Calculated properties

Crystal, Symmetry, Functional, Formation energy from the elements [eV atom⁻¹]
EuHg23Cd8S32, "P-42m, #111", r2SCAN+rVV10, -0.40